carbon (space group Fd-3m), substitutional cobalt dopant, lowest-energy configuration for each charge state; r2SCAN; lowest eigenvalue of the elastic dipole tensor in charge state -1, with the Fermi level at the VBM (positive for lattice expansion): 15.9 eV; middle principal elastic dipole moment at charge -1, Fermi level at VBM (sign convention: positive expands the crystal): 28.8 eV; maximum principal elastic dipole, charge -1, E_F − E_VBM = 0 (positive for expansion): 28.8 eV
wolfram (space group Im-3m), substitutional indium dopant next to a monovacancy, at the global minimum of its migration energy profile; RPBE (remark: the same calculation in PBEsol missed its lab check); lowest eigenvalue of the elastic dipole tensor (positive for lattice expansion): -8.6 eV; middle principal value of the elastic dipole tensor P_ij (positive = expands the crystal): -0.5 eV; maximum eigenvalue of the elastic dipole tensor P_ij (positive = expansive): -0.5 eV